We ran PET-OMAD-S (machine-learned potential) on tetragonal K3TaSe4 (space group No. 121) and found that its formation energy is -1.00 eV atom⁻¹.
We ran GGA-PBEsol on Nb2TiGeC4 (space group P3m1) and found that its formation energy is 0.14 eV atom⁻¹.